DFT results

1. a-Ga-Zn-O (cation ratio Ga:Zn = 1:5), O atom (neighbours Ga at 1.82 Å (which has 3 O), Ga at 1.86 Å (4 O), Zn at 1.96 Å (4 O); 3.21 Å from the defect) at an O vacancy holding one H (charge 0; as H on metal; the missing O was bonded to 1 Ga and 2 Zn; nearest metals Zn at 1.8 Å, Zn at 2.1 Å, Zn at 2.7 Å, Ga at 2.7 Å and Zn at 2.8 Å): HSE06 on r2SCAN geometries (remark: not checked against measurements; a learned potential made the glass; this form is never the stable one in HSE06) isotropic component of the ¹⁷O hyperfine tensor -55.5 MHz, smallest-magnitude principal value of the ¹⁷O hyperfine tensor -40.0 MHz, intermediate-magnitude ¹⁷O A-tensor principal component -40.7 MHz, ¹⁷O hyperfine principal value (largest in magnitude) -85.8 MHz
2. amorphous GeO2, one triplet O2 molecule, at one cell's bottleneck, in a ring of 8 Ge and 8 O atoms, centred 1.44 Å from the nearest atom of the undisturbed glass, closest contact O to O 2.57 Å: r2SCAN on r2SCAN+rVV10 geometries (remark: not checked against measurements; a learned potential made the glass; bonds of the glass change; the search can miss sites where the gas takes an electron or reacts; the barrier is only a lower bound for its path) energy barrier for permeation from the gas phase to the highest saddle point on the most favourable path through the glass 1.30 eV, diffusion barrier (highest point on the lowest-barrier path through the glass, relative to the lowest-energy site) 1.42 eV
3. corundum (Al2O3), Ru(i) defect, charge +3, spin 1/2, about C1 symmetry, nucleus: Al with 6 O at 1.85 to 1.99 Å, 3.37 Å from the atom with the most spin, the higher in isotropic coupling's size of 2 such: hybrid DFT (HSE06) (remark: the isotropic part lacks core polarization) ²⁷Al principal hyperfine constant Aii (smallest in magnitude) 7.47 MHz, aluminum-27 A-tensor principal value ranked second by magnitude 7.61 MHz, principal ²⁷Al hyperfine coupling of largest magnitude 11.5 MHz
4. reaction Ru(CH3)Cp(CO)2* + H* → Ru(CH3)(CO)2* + CpH* on Ru(0001): harmonic transition-state theory on RPBE//rev-vdW-DF2 (remark: a ligand is bound by another atom than usual; only an estimate, as no saddle converged) log10 of the reverse rate coefficient in s⁻¹ per surface site at 300 °C, for unit coverages of the reacting species 2.9
5. Si-site Cu at the coincidence heterointerface of CoSi2(111) (Si termination) with Ru(0001), area per solute 0.86 nm², surface cell ratio 7:13, relative rotation 5.2°, residual Ru strain 2% / 2%: DFT-PBEsol (remark: not checked against measurements; an idealized interface, with no sites tried inside the Ru) energy change on moving the solute from a substitutional site in bulk CoSi2 to the most stable segregation site -0.43 eV
6. H-Si(110) surface with each top Si atom singly terminated, etch step Br2(g) → Br (held as an anion, near the surface but with no covalent bond to it) + Br (on the site's own Si and its neighbour Si), with the surface's Si-Si (the named bond) parted (the first reaction of Br2 near the Si-Si chain bond of (*Si)(*SiH)SiBr2; once the site has reacted with 1 HBr), cell area 1.25 nm²: transition-state theory on HSE06-D3(BJ)//r2SCAN+rVV10 (remark: r2SCAN+rVV10 missed its lab check on barriers; another bond may react more easily) log10(r/s⁻¹) for barrier crossing per vacant site from the gas at 1 Torr and 25 °C -2.4, log10(r/s⁻¹) for barrier crossing per vacant site from the gas at 1 Torr and 250 °C -0.5, log10(r/s⁻¹) for barrier crossing per vacant site from the gas at 1 Torr and 600 °C 0.7, log₁₀ of the surface reaction rate constant k (s⁻¹) from the adsorbed state at 25 °C 1.6, log₁₀ of the surface reaction rate constant k (s⁻¹) from the adsorbed state at 250 °C 6.3, log₁₀ of the surface reaction rate constant k (s⁻¹) from the adsorbed state at 600 °C 8.7
7. a-In–Ga–Zn–O with cation ratio In:Ga:Zn = 2:1:2, In atom (neighbours O at 2.16, 2.25, 2.31, 2.33 and 2.34 Å; H at 1.87 Å; nearest metal Zn at 2.88 Å; 1.87 Å from the defect) at an O vacancy holding one H (charge -1; as H on metal; the missing O was bonded to 1 In, 1 Ga and 1 Zn; nearest metals Ga at 1.8 Å, Zn at 1.9 Å, Zn at 2.5 Å, In at 2.7 Å and Ga at 3.6 Å): LAK ΔSCF on r2SCAN geometries (remark: not checked against measurements; a learned potential made the glass; it may ionize in a larger cell; metals trap two of the electrons, and in HSE06 such forms are almost never as stable as charge +1; without the cell's charged background, about 0.2 eV higher per unit of positive charge) ΔBE(In 3d) relative to the In mean in the defect-free film -0.05 eV
8. wurtzite AlN with Ca on 6.25% of the cation sites and compensating vacancies on 2.08% of the N sites, stress-free, one quasi-random Al45Ca3N47 cell, lowest unconstrained path found for polarization reversal in 48 formula units: r2SCAN+rVV10 (remark: not checked against measurements) energy barrier for polarization reversal 74.6 meV per formula unit
9. attack of two HF molecules in water that cleaves the Zr–O bond of Zr(OH)3-OZr(OH)3 (a molecular model of ZrO2), 3 additional explicit water molecules, 1 M pre-associated etchant, alternative to the lowest pathway found, incoming group binds to the metal first: r2SCAN-D4/SMD//B3LYP-D4 (remark: this method missed its lab check; the metal has fewer neighbors than in many solids, so may react far more easily than its film; the metal may hold too few waters; ωB97M-V's barriers on metals are below measured ones; forms with a further bridge, which can be much lower, were left out) Gibbs free energy barrier at 25 °C (largest rise from the reactants or any preceding minimum) 45.8 kJ mol⁻¹
10. clean m-HfO2(001), C atom (bonded to 3 H and Si, and to Hf of the surface) of intact adsorbed SiMe4, adsorption density 0.95 nm⁻²: PBEsol ΔSCF on r2SCAN+rVV10 geometries (remark: not checked against measurements; the surface is metastable, as it has a lower form) core-level C 1s binding-energy shift (relative to C bonded to 3 H and Si in gaseous SiMe4) -0.21 eV
11. acetylacetonate deligation of adsorbed Al(acac)(CH3)2 to Al(CH3)2* + acac* on the Rh(100) surface, acac: acetylacetonate: RPBE//rev-vdW-DF2 (remark: this method puts whole depositions too far uphill) reaction energy for separately adsorbed reactants and products 0.61 eV
12. 4H-CSi, B(C)–Al(Si), 4H polytype, charge +1, spin 1/2, on the hexagonal site of Si and the quasi-cubic site of C, about Cs symmetry, nucleus: C with 3 Si at 1.86 to 1.89 Å and 1 Al at 1.93 Å, 3.38 Å from the atom with the most spin, mean of 2 alike: PBEsol on HSE06 geometries (remark: this charge is never the stable one; probably depends on the cell's size) ¹³C isotropic hyperfine parameter a_iso 1.55 MHz, dipolar part of the ¹³C hyperfine interaction, (A∥ − A_iso)/2 2.94 MHz, integrated spin magnetization in the atom's Voronoi volume 0.027 electrons
13. Pd2Si [P-62m], beryllium diffusion by exchange with a vacancy, substituting for Pd, as a complex with a vacant Pd site: optB86b-vdW on r2SCAN geometries (remark: not checked against measurements; the whole cell distorts, so it may depend on the cell's size; activation energies built on it missed their lab check) in-plane migration barrier, (001) plane 0.95 eV, Em (3D), upper bound 1.08 eV, highest transition-state energy among the impurity hops, referenced to the ground-state impurity–vacancy complex 0.52 eV
14. NH2/NH-terminated β-Si3N4(0001) with 6.0 NH2 nm⁻² and 6.0 NH nm⁻², Si atom (in Cl4H3N2Si2; bonded to N, Cl and Si, and to N of the surface) of the adsorbed product of the step N-Si(SiCl3)Cl2* + N2H4 → N-Si(SiCl3)Cl(NHNH2)* + HCl (earlier: Si2Cl6 binds at N-H and loses Cl as HCl; SiCl3 = trichlorosilyl), adsorption density 0.67 nm⁻²: HSE06 ΔSCF on r2SCAN+rVV10 geometries (remark: not checked against measurements; the product may have lower forms) BE(Si 2p3/2) − BE(Si 2p3/2, Si bonded to 3 Cl and Si in Si2Cl6 gas) -3.21 eV
15. wurtzite GaN [P63mc], Fe on Ga's site next to In on Ga's site, charge +1, spin 2, about Cs symmetry, nucleus: Ga with 4 N at 1.93 to 1.96 Å, 3.24 Å from the atom with the most spin, mean of 2 alike: hybrid DFT (HSE06) ⁶⁹Ga quadrupolar coupling constant CQ 11.4 MHz, asymmetry parameter of the electric-field-gradient (EFG) tensor 0.75, integrated spin magnetization in the atom's Voronoi volume 0.014 electrons, s contribution to the site's PAW-sphere spin magnetisation 0.003 electrons, l = 1 component of the spin population in the atom's PAW sphere 0.011 electrons, atomic d spin population ρd (PAW sphere) 0.001 electrons
16. α-quartz O2Si, Hg(Si) defect, charge -1, spin 1/2, about C2 symmetry, nucleus: Si with 4 O at 1.60 to 1.62 Å, 6.23 Å from the atom with the most spin, mean of 2 alike: DD-PBE0 on HSE06 geometries integrated spin magnetization in the atom's Voronoi volume 0.001 electrons